Ru(0001)-(2×2) with 0.25 ML of O in hcp sites, surface Ru atom (bonded to O and 9 Ru, and to 2 C and Co of the adsorbate; 1.0 Å below the adsorbate-free surface's top heavy atom) beside reacted dicobalt hexacarbonyl tert-butylacetylene (split into C12H9Co2O6 (on O and Ru) and H (on Ru)), adsorbed at a surface density of 0.57 × 10¹⁴ per cm² by PBEsol ΔSCF on r²SCAN+rVV10 geometries (remark: its lab check passed, but had no case like this; other products may be lower) → BE(Ru 3d5/2) relative to the Fermi edge with single-line experimental calibration 280.13 eV, Ru 3d5/2 binding energy shift relative to the substrate peak 0.14 eV